[HSE] ordered Hf0.5Zr0.5O2 (Pc, no. 7), (Sc_Hf–Al_Zr) defect complex, polar orthorhombic phase, Hf and Zr in alternate (001) planes, charge -1, spin 1/2, about C1 symmetry, nucleus: Sc with 7 O at 2.04 to 2.41 Å, part of the defect, 2.41 Å from the atom with the most spin (remark: transition-metal guests' couplings missed their lab check; this charge is never the stable one): isotropic ⁴⁵Sc hyperfine coupling constant A_iso = -4.84 MHz, b(⁴⁵Sc) (where A∥ = a + 2b) = 0.94 MHz